DFT results

Formula & Space group & Method & Result \\
\hline
NiYbPH & P4/nmm & r²SCAN & net magnetic moment 0.0 μB/atom \\
Ni$_3$LaH$_6$ & R$\bar{3}$m & r²SCAN & calculated band gap 0.0 eV \\
Cs2BiReO6 & R3m & r²SCAN & density 7.28 g/cm³; energy above competing phases 114 meV/atom; cohesive energy 4.54 eV/atom \\
Sn$_4$Hg$_6$Na$_3$F$_{23}$ & C2 & HSE06 & calculated least direct gap 3.34 eV \\